Simulation summary

W on Ga's site with added H near the interface of amorphous SiO2 on amorphous InGaZnO4, 6.1 Å into the amorphous InGaZnO4 from interface 1; r2SCAN (remark: one site in one model; the passivant doesn't stay bonded at the defect; this method missed its lab check); O–H bond length in charge state +4: 1.007 angstrom; harmonic O–H stretching wavenumber in charge state +4: 2939 cm^-1; anharmonic O-H stretch wavenumber, charge state +4: 2503 cm^-1; harmonic O–²H stretching frequency, charge state +4: 2139 cm^-1; anharmonic O-D stretch wavenumber at charge state +4: 1917 cm^-1
an O vacancy with added 2 H near the interface of amorphous Al2O3 on amorphous InGaZnO4, 5.1 Å into the amorphous Al2O3 from interface 1; r2SCAN (remark: one site in one model; the passivant doesn't stay bonded at the defect; this method missed its lab check); O–H bond length in charge state +4: 0.972 angstrom; harmonic O–H stretching wavenumber in charge state +4: 3660 cm^-1; anharmonic O-H stretch wavenumber, charge state +4: 3483 cm^-1; harmonic O–²H stretching frequency, charge state +4: 2665 cm^-1; anharmonic O-D stretch wavenumber at charge state +4: 2570 cm^-1